a free pair of neutral osmium and mercury atoms (energies in the center-of-mass system, collision at zero impact parameter, lowest state found) was studied in scalar-relativistic r²SCAN (remark: not checked against measurements; lacks spin-orbit coupling, which matters here), where its r_min at 1 eV equals 2.219 angstrom, its r_min at 3 eV equals 2.062 angstrom, its r_min at 10 eV equals 1.822 angstrom, its r_min at 30 eV equals 1.566 angstrom and its r_min at 100 eV equals 1.275 angstrom.

a free pair of neutral lutetium and lead atoms (energies in the center-of-mass system, collision at zero impact parameter, lowest state found) was studied in scalar-relativistic CCSD(T) (remark: not checked against measurements), where its r_min at 300 eV equals 1.021 angstrom.

Within scalar-relativistic Hartree-Fock, a free pair of neutral lanthanum and rhenium atoms (energies in the center-of-mass system, collision at zero impact parameter, lowest state found) (remark: not checked against measurements; lacks spin-orbit coupling, which matters here) is found to have a r_min at 3 eV of 2.049 angstrom, a r_min at 10 eV of 1.762 angstrom, a r_min at 30 eV of 1.523 angstrom, a r_min at 100 eV of 1.258 angstrom and a r_min at 300 eV of 1.018 angstrom.

Within scalar-relativistic r²SCAN, a free pair of neutral hafnium and thallium atoms (energies in the center-of-mass system, collision at zero impact parameter, lowest state found) (remark: not checked against measurements; lacks spin-orbit coupling, which matters here) is found to have a r_min at 1 eV of 2.215 angstrom, a r_min at 3 eV of 2.074 angstrom, a r_min at 10 eV of 1.836 angstrom, a r_min at 30 eV of 1.573 angstrom and a r_min at 100 eV of 1.271 angstrom.

an isolated pair of neutral Si and W atoms (lowest electronic state found, head-on collision, by centre-of-mass energy) was studied in scalar-relativistic CCSD(T) (remark: not checked against measurements), where its r_min at 300 eV equals 0.796 angstrom.